Task: estimate the r2SCAN+rVV10 result for chromium pentafluoride (CrF5) [Pbcm].
Answer: maximum site-projected spin moment 0.880 Bohr magnetons

Task: estimate the r2SCAN+rVV10 result for the (110) facet of Fr2Ni3S4 [Fmmm] (5.1 Å film).
Answer: maximum site-projected spin moment 0.813 Bohr magnetons

Q: What does LDA give for NbPtS4 [P2/m]?
A: The volume per atom is 18 Å^3/atom.

Q: What does PBEsol+U give for substitutional Fe on the Mn site in barium manganese fluoride (BaMnF4) [Cmc2_1] (1 in 4) (remark: not the ground state)?
A: The total spin moment ms of the cell is 19 Bohr magnetons and the maximum site-projected spin moment is 4.687 Bohr magnetons.

Q: What does r2SCAN give for the (10-10) facet of Cu2FeAlO4 [P-3m1] (4.9 Å film)?
A: The E_vac − E_CBM is 4.5 eV.

Q: What does HSE06 give for Hg substituting for Cd (site 5 of 6) in Cd2SSe [Pmm2] (1 in 16)?
A: The substitutional energy is 1.0 eV.

Q: What does PBEsol give for the (100) facet of BaIrSnGe [P4/nmm] (6.3 Å film)?
A: The workfunction is 2.8 eV.

Q: What does r2SCAN+rVV10 give for substitutional Re on the In site (site 2 of 2) in 3R-indium monoselenide (1 in 14)?
A: The cell length a is 4.002 Å, the average nearest-neighbor distance at the 4-coordinate dopant site is 2.453 Å and the ΔV/V (per-atom volumes) is -1.033 %.